Compound; System; Functional; Remark; Result
Mo(C2H4)F4 adsorbed on the Mo (110) facet; -; RPBE//rev-vdW-DF2; "the same calculation in rev-vdW-DF2 missed its lab check; some starts fell apart, so it may be short-lived"; E_f (vs. Mo(s), CH4(g), HF(g), H2(g)) -0.86 eV
amorphous indium gallium zinc oxide (In:Ga:Zn = 10:1:1 in atomic ratio) with interstitial fluorine; mean over 3 sites with 2 In around the defect's anion, Fermi level at the conduction band minimum, against ½F2; DFT-HSE06; "a learned potential made the glass; not checked against measurements"; E_form, charge state -1 -2.87 eV